DFT results

According to GGA-PBEsol, a sheet of SnSb₂S₂Te₂ (remark: doubtful) has an electron affinity (EA) of 4.1 eV.